Simulation summary

glassy InGaZnO₄, O atom (bonded to 1 In, 1 Ga and 2 Zn at 1.83 to 2.32 Å), defect-free, melt-quenched sample 4 by r2SCAN with semicore states (remark: such values missed their lab check; a learned potential made the glass) => quadrupole coupling C_Q of ¹⁷O -2.80 MHz